Computed values

In2S2Te2Y (No. 8) (on the lattice of ScIn2Te2S2) was studied in BEEF-vdW, where its theoretical band gap equals 0.00 eV. MoS2Te2Ti (No. 156) (+4.5% shear strain between [11-20] and [0001]) was studied in r2SCAN+D3(BJ) (remark: without LO-TO splitting), where its highest zone-center phonon equals 403 cm-1. Within r2SCAN+rVV10, As4CaMg5 (No. 164) (-4.5% biaxial strain in the (10-10) plane) is found to have an energy relative to the unstrained cell of 32.78 meV/atom and a mean in-plane stress, positive in tension of -5.648 GPa. FrInO2 (No. 122) (-1% uniaxial strain along [100]) was studied in DD-r2SCANH, where its theoretical band gap equals 4.32 eV. AlN3PSb3 (No. 156) (on the lattice of In3AlN3P) was studied in DFT (PBEsol) (remark: without LO-TO splitting), where its highest zone-center phonon equals 567 cm-1. Within PBEsol on HSE06 bands+SOC, InGaP2 (P3m1) (-0.75% uniaxial strain along [1-100]) is found to have an electron mobility at 300 K (mean over directions) of 2264 cm²/(V s), an electron mobility at 300 K (along the stress) of 2475 cm²/(V s), an electron mobility at 300 K (across the stress, on average) of 2159 cm²/(V s), a hole mobility at 300 K (mean over directions) of 214.9 cm²/(V s), a hole mobility at 300 K (along the stress) of 392.1 cm²/(V s) and a hole mobility at 300 K (across the stress, on average) of 126.3 cm²/(V s). When Ga0.5In0.5P (alloy, F-43m) is measured, the electron mobility is 3000 cm²/(V s) (2e+15 carriers per cm³, 300 K, n-type, undoped) and the hole mobility is 40 cm²/(V s) (1e+18 carriers per cm³, 300 K, p-type, Zn-doped). Within r2SCAN meta-GGA, zincblende zinc monosulfide (-2% biaxial strain in the (111) plane) is found to have an energy relative to the unstrained cell of 8.462 meV/atom and a mean in-plane stress, positive in tension of -3.464 GPa. Within PET-MAD-S 1.6 (machine-learned potential), NaHSe (Ama2) is found to have a formation energy of -0.68 eV/atom. Experimentally, NaHSe (phase not stated) has a formation enthalpy of -27.8 kcal/mol (298 K). BiSbSc2 (No. 194) (+1.5% biaxial strain in the (0001) plane, other dimensions held) was studied in HSE06 hybrid DFT, where its lowest optical phonon at the zone centre (negative if imaginary) equals 55.29 cm⁻¹. AgMgScTe3 (No. 8) was studied in PET-OMat-S (machine-learned potential), where its shear modulus (Hill average) equals 5.64 GPa, its Young's modulus (Hill average) equals 16.02 GPa, its Poisson's ratio (Hill average) equals 0.421, its longitudinal speed of sound in a polycrystal equals 3.042 km/s, its transverse speed of sound in a polycrystal equals 1.123 km/s and its elastic Debye temperature equals 116.4 K. HgPbS3Sn (No. 156) was studied in DFT (PBEsol), where its lowest optical phonon at the zone centre (negative if imaginary) equals 49.99 cm⁻¹. Within DFT (PBEsol), AlInS5SeZn3 (No. 146) is found to have a transverse speed of sound in a polycrystal of 2.504 km/s and an elastic Debye temperature of 298.6 K.